compound; symmetry; system; theory; remark; result
BeZnTe2; -; (010) film, about 8 Å thick ({11-20} on the underlying hexagonal axes), with Se for the outermost Te; PBEsol; -; "mean nearest-neighbour distance 2.337 Å; thickness t measured between outermost atomic centres 6.250 Å; distance from a substituted site to the nearest host atom in the film 2.129 Å"
Rb2HgGeSe4; I-42m; -; vdW-DF3-opt2; doubtful: it includes the strain energy of another functional's geometry; enthalpy of formation -0.70 eV/atom
trigonal InGa3Se2S2; P-3m1; Al dopant on a Ga site (next to 1 Ga and 3 Se), 1/18 substitution; r2SCAN+D3(BJ); -; "computed largest gap near EF 1.496 eV; computed E_LUMO − E_HOMO 1.496 eV"
hexagonal Ti4CrAlC2; P-6m2; Mg dopant on a Ti site (site 1 of 2), doped with 6.25% magnesium; PBEsol+DMFT; -; "largest long-lived d-shell local moment in the paramagnetic state 3.850 μ_B; largest equal-time local magnetic moment of any d shell 4.043 μ_B"
tetragonal Ba2Ga7Sn; P-4m2; neutral Ga interstitial, pure-element reservoirs, 30-atom supercell; MACE-MPA-0 (machine-learned potential); -; ΔEf 1.86 eV
rhombohedral Ti2Au2C(10-11) surface; R-3m; 7.9 Å thick; r2SCAN+SOC; -; WF 3.75 eV
monoclinic Y4CuIn(010) surface; P21/m; 7.0 Å thick; r2SCAN; -; D(E) averaged from about 0.2 eV below to about 0.2 eV above EF 1.113 states/eV per atom
tetragonal Ti6Ga2C; P4/mmm; neutral vacancy on the Ti sublattice (12-fold site), simulation box of 36 atoms; OFR2; -; D(E) averaged from about 0.4 eV below to about 0.4 eV above EF 0.961 states/eV per atom
V6Cr7; R-3m; Mo substituting for V (15-fold site), 1 in 24; HSE06; -; substitution energy E_sub 0.03 eV
rhombohedral RuRh2Pd; R-3m; -; HSE06; -; "D(E) averaged from about 0.2 eV below to about 0.2 eV above EF 0.742 states/eV per atom; average band velocity magnitude at EF 6.727 10⁵ m/s"
tetragonal GaBSi4P2; I-4; -; LDA; -; "polycrystalline shear modulus in the Voigt-Reuss-Hill approximation 73.08 GPa; Young's modulus (Voigt–Reuss–Hill average) 177.1 GPa; max. Γ phonon freq. (computed cell) 693.9 cm^-1; E_mix (ref. BSi2P and GaSi2P, both I-42d) 52.58 meV/atom; Poisson's ratio (Hill) 0.212; calculated Vickers hardness (empirical relation) 11.04 GPa"
monoclinic BaAg2SnS2Se2(100) surface; C2; 8.2 Å thick; r2SCAN; -; computed energy band gap 1.54 eV
tetragonal CaRh2GaGe; I4mm; Si dopant on a Ga site, 1/5 substitution; r2SCAN; -; substitution energy E_sub -0.71 eV
trigonal Ca3Cu2Zn2P4; P-3m1; neutral Zn on the Ca site (next to 6 Cu and 6 P), simulation box of 33 atoms; r2SCAN; -; "average nearest-neighbor outward relaxation at the defect site -0.046 Å; displacement d_max of the most displaced host atom 0.142 Å"
tetragonal Ag2CdSiSe4; I-42m; Hg dopant on an Ag site, 1/8 substitution; HSE06; -; "computed largest gap near EF 1.023 eV; computed E_LUMO − E_HOMO 0.000 eV"
tetragonal YFeGe(100) surface; I4/mmm; 4.0 Å thick; r2SCAN; -; computed energy band gap 0.00 eV
hexagonal Hf5Si3; P63/mcm; Al dopant on a Hf site (8-fold site), 1/20 substitution; PBEsol; -; substitution energy E_sub 1.13 eV
tetragonal HfPd5In4(110) surface; P4/mmm; 4.7 Å thick; HISS; -; WF 4.39 eV
KGeF3; P21/m; (100) surface, 13.5 Å film; sX-LDA; -; computed energy band gap 4.42 eV
ScAlGe; -; film with its surfaces parallel to the (100) planes, slab thickness of about 8 Å, indexed in the ordered cell, Al atoms nearest the surface replaced with In; HSE06; -; WF 3.18 eV
trigonal Ba3FeSb2O6(10-10) surface; P-3m1; 10.0 Å thick; PBEsol; not the ground state; "D(E) averaged from about 0.2 eV below to about 0.2 eV above EF 0.321 states/eV per atom; spin polarisation in the vicinity of the Fermi level -47.90 %; largest single-site spin moment (m_max) 3.372 μ_B"
rhombohedral LaPtPdIn; R3m; -; PBEsol; -; D(E) averaged from about 0.4 eV below to about 0.4 eV above EF 0.497 states/eV per atom
monoclinic Ag2TeS2Se; Cc; -; HLE17; -; "computed largest gap near EF 1.788 eV; computed E_LUMO − E_HOMO 1.788 eV"
monoclinic Ge7S2Te5; Cm; -; r2SCAN0; -; "computed largest gap near EF 1.213 eV; computed E_LUMO − E_HOMO 1.213 eV"
monoclinic Ag2NiCr2Se6; C2/m; neutral Ag on the Cr site, pure-element reservoirs, 33-atom supercell; optB88-vdW; doubtful: it includes the strain energy of another functional's geometry; ΔEf 1.96 eV
MoSi2-type Ti2Pd; -; Sr dopant on a Ti site, 1/18 substitution; HSE06; -; D(E) averaged from about 0.4 eV below to about 0.4 eV above EF 0.562 states/eV per atom
monoclinic CuAlSTe; Cc; As dopant on a Te site, 1/10 substitution; r2SCAN+D4; doubtful: the moment doesn't fit the electron count, so bands are partly filled on this k-mesh; "net magnetic moment of the simulation cell (spin only) 0.889 μ_B; largest single-site spin moment (m_max) 0.136 μ_B"
orthorhombic Ba2SnBi2(100) surface; Cmc21; 7.0 Å thick; PET-MAD-S 1.6 (machine-learned potential); -; specific surface energy 0.56 J m⁻²
monoclinic InGa3Al4N2P6; Cm; -; r2SCAN; -; V/N 18.8 Å3/atom
VSiTe; P4/nmm; sheet, 1 layer; r2SCAN+D3(BJ); -; "mean nearest-neighbour distance 2.570 Å; thickness t measured between outermost atomic centres 6.369 Å; lattice constant a 3.428 Å"
high-temperature hexagonal BaAl2O4; -; Zr dopant on an Al site, 1/12 substitution; AM05; -; "net magnetic moment of the simulation cell (spin only) 0.999 μ_B; largest single-site spin moment (m_max) 0.102 μ_B"
monoclinic CoAgCu(110) surface; C2/m; 10.1 Å thick; r2SCAN; -; "mean nearest-neighbour distance 2.471 Å; vertical distance between the film's topmost and bottommost nuclei 9.531 Å; separation of the closest pair of atoms 2.305 Å"